| compound | space group | case | method | remark | result |
|---|---|---|---|---|---|
| beta-Ga2O3 | No. 12 | V_Ga–S_O complex, on the Ga site with 4 O neighbours at a mean 1.84 Å and the O site with 3 Ga neighbours at a mean 1.91 Å, net spin 1 μB at charge -2 and 0 μB at charge -3 | DD-r2SCAN | one charge is never the lowest (negative U); the host also self-traps holes; such values missed their lab check | emission width at 0 K (hole capture at charge -3) 0.51 eV |
| HfO2 | Pca21 | In on Hf's site, net spin 2 μB at charge +1 and 1 μB at charge 0 | HISS | the same atoms are lower as another defect; such values missed their lab check | emission width at 0 K (electron capture at charge +1) 0.56 eV |
| diamond cubic Si | No. 227 | C_Si–C_Si complex, net spin 0 μB at charge 0 and 1 μB at charge -1 | HSE | the spin is unsure; may be a broken-symmetry spin state; the pair isn't bound at some charges; such values missed their lab check | emission width at 0 K (electron capture at charge 0) 0.10 eV; emission width at 0 K (hole capture at charge -1) 0.13 eV |
| wurtzite GaN | - | V_Ga–Be_Ga complex, net spin 3 μB at charge -1 and 2 μB at charge -2, in a metastable form at charge -2 | HSE | the spin is unsure; such values missed their lab check | emission width at 0 K (electron capture at charge -1) 0.31 eV; emission width at 0 K (hole capture at charge -2) 0.34 eV |
| 2H-AlN | - | V_N–Ge_Al complex, net spin 1 μB at charge +1 and 0 μB at charge 0 | HSE | such values missed their lab check | emission width at 0 K (electron capture at charge +1) 0.51 eV; emission width at 0 K (hole capture at charge 0) 0.51 eV |
| α-Al2O3 | - | H_i–Hf_Al complex, net spin 0 μB at charge +2 and 1 μB at charge +1, in a metastable form at charge +1 | HISS | one charge is never the lowest (negative U); the pair isn't bound at some charges; such values missed their lab check | emission width at 0 K (electron capture at charge +2) 0.74 eV; emission width at 0 K (hole capture at charge +1) 0.72 eV |
| 4H-SiC | - | H_i–Si_C complex, on the hexagonal site of C, net spin 1 μB at charge 0 and 0 μB at charge -1, in a metastable form at charge -1 | DD-r2SCAN | one charge is never the lowest (negative U); such values missed their lab check | emission width at 0 K (electron capture at charge 0) 0.50 eV; emission width at 0 K (hole capture at charge -1) 0.49 eV |